| Compound | Space group | Case | Functional | Calculated smallest direct gap [eV] |
|---|---|---|---|---|
| Zn4P2BrCl | I-4 | - | HSE | 2.969 |
| Sb$_{2}$AsS$_{2}$ | C2/m, no. 12 | - | HSE06+D3 | 0.825 |
| In2Al3As3Sb2 | Imm2 | - | TPSSh | 0.985 |
| C$_{3}$H$_{6}$S | P2$_{1}$/c, no. 14 | under 3 GPa | HISS | 3.233 |